First-principles data

monoclinic HfO2 in #14, vacancy-sulfur pair (VO–SO), charge +1, spin 1/2, on the O site with 3 Hf at a mean 2.08 Å and the O site with 3 Hf at a mean 2.08 Å, about C1 symmetry, nucleus: Hf with 6 O at 2.03 to 2.24 Å and 1 S at 3.24 Å, 3.43 Å from the atom with the most spin by DD-PBE0 on HSE06 geometries => net spin on the atom (in its Voronoi cell) 0.212 electrons